Calculated properties

Task: estimate the DFT (r2SCAN) result for Ag2CuAl4 (R3m) (-3% (0001) biaxial strain).
Answer: strain perpendicular to the (0001) plane 2.555 %

Task: estimate the DFT (r2SCAN) result for ordered Ge0.125Si0.875 (R-3m) (+0.8% (0001) biaxial strain).
Answer: strain perpendicular to the (0001) plane -0.318 %

Task: estimate the DFT (r2SCAN) result for Mn5Si3 (P63/mcm) (-0.5% (0001) biaxial strain).
Answer: strain perpendicular to the (0001) plane 0.307 %

Task: estimate the HSE06+D3 result for Ga4Al4Se7S (P3m1) (+3% biaxial strain in the (0001) plane).
Answer: strain perpendicular to the (0001) plane -1.789 %

Task: estimate the r2SCAN+D3(BJ) result for Sn3S3Se2Te (P3m1) (+0.8% biaxial strain in the (0001) plane).
Answer: strain perpendicular to the (0001) plane -0.731 %

Task: estimate the hybrid DFT (HSE06) result for InGaS3 (P61) (-1% biaxial strain in the (0001) plane).
Answer: strain perpendicular to the (0001) plane 0.381 %

Task: estimate the hybrid DFT (HSE06) result for K2NaYCl6 (R-3) (-1.5% biaxial strain in the (0001) plane).
Answer: strain perpendicular to the (0001) plane 1.677 %

Q: What does hybrid DFT (HSE06) give for Mg2ZnBN3 (P63/mmc) (-2.25% (0001) biaxial strain)?
A: The strain perpendicular to the (0001) plane is 0.994 %.

Task: estimate the hybrid DFT (HSE06) result for Pb2CdSn2S5 (R-3m) (+0.5% (0001) biaxial strain).
Answer: strain perpendicular to the (0001) plane -0.503 %

Q: What does r2SCAN+rVV10 give for ScSb3Se6 (R-3m) (+1% (0001) biaxial strain)?
A: The strain perpendicular to the (0001) plane is -0.895 %.

Task: estimate the hybrid DFT (HSE06) result for Be2BO3H (R-3c) (+3% (0001) biaxial strain).
Answer: strain perpendicular to the (0001) plane -2.276 %

Q: What does DFT (r2SCAN) give for ordered In0.5Ga0.5P (P3m1) (+1.5% (0001) biaxial strain)?
A: The strain perpendicular to the (0001) plane is -0.624 %.

Q: What does DFT (r2SCAN) give for Zr3Ta4C7 (R3m) (-1.5% (0001) biaxial strain)?
A: The strain perpendicular to the (0001) plane is 0.911 %.

Task: estimate the DFT (r2SCAN) result for In4NPSb2 (R3m) (+3% (0001) biaxial strain).
Answer: strain perpendicular to the (0001) plane -1.829 %

Task: estimate the DFT (r2SCAN) result for Pb4SnS2Se3 (R-3m) (-2% biaxial strain in the (0001) plane).
Answer: strain perpendicular to the (0001) plane 2.045 %

Q: What does HSE06+D3 give for SnBiSe3 (R-3) (-0.8% biaxial strain in the (0001) plane)?
A: The strain perpendicular to the (0001) plane is 0.789 %.

Task: estimate the DFT (r2SCAN) result for ordered Si0.5Sn0.5 (P3m1) (-1.5% (0001) biaxial strain).
Answer: strain perpendicular to the (0001) plane 0.604 %

Q: What does HSE06+D3 give for ZrP2O6H2 (P-3m1) (+0.8% (0001) biaxial strain)?
A: The strain perpendicular to the (0001) plane is -1.201 %.

Task: estimate the r2SCAN+D3(BJ) result for Ge3SSe3Te2 (P3m1) (-2.4% (0001) biaxial strain).
Answer: strain perpendicular to the (0001) plane 1.492 %

Task: estimate the r2SCAN+D3(BJ) result for ordered HfS0.4Se1.2Te0.4 (P3m1) (-1.2% (0001) biaxial strain).
Answer: strain perpendicular to the (0001) plane 0.539 %

Task: estimate the DFT (r2SCAN) result for Ti4IrNi3 (R-3m) (-1.6% (0001) biaxial strain).
Answer: strain perpendicular to the (0001) plane 2.054 %

Q: What does DFT (r2SCAN) give for ordered Cd2PdGa0.5Al0.5 (P-6m2) (+1.2% (0001) biaxial strain)?
A: The strain perpendicular to the (0001) plane is -0.921 %.

Q: What does DFT (r2SCAN) give for Ga4In3P5As2 (R3m) (+3% (0001) biaxial strain)?
A: The strain perpendicular to the (0001) plane is -1.416 %.

Q: What does DFT (r2SCAN) give for Hf3Zr3PdSb2 (P-62m) (+3% biaxial strain in the (0001) plane)?
A: The strain perpendicular to the (0001) plane is -2.523 %.

Q: What does DFT (r2SCAN) give for CaY3Al8 (R3m) (-3% (0001) biaxial strain)?
A: The strain perpendicular to the (0001) plane is 1.902 %.

Task: estimate the DFT (r2SCAN) result for TiCrP (P-62m) (+0.8% (0001) biaxial strain).
Answer: strain perpendicular to the (0001) plane -0.617 %

Q: What does hybrid DFT (HSE06) give for ordered In0.4Al0.6As0.2P0.8 (R3m) (+0.8% (0001) biaxial strain)?
A: The strain perpendicular to the (0001) plane is -0.422 %.

Task: estimate the DFT (r2SCAN) result for ZrAu2Al (P63/mmc) (-0.8% (0001) biaxial strain).
Answer: strain perpendicular to the (0001) plane 0.834 %